Calculated properties

Formula & Method & Remark & F_Rh–V_Rh pair migration barrier along [11̄0] [eV] & F_Rh–V_Rh pair migration barrier along [221̄] [eV] & F interstitial migration barrier along [11̄0] [eV] & F interstitial migration barrier along [221̄] [eV] \\
\hline
F diffusion along the Σ9 (114)[11̄0] STGB in fcc Rh & DFT-r2SCAN & this method missed its lab check & 1.64 & 1.93 & 0.63 & 1.93 \\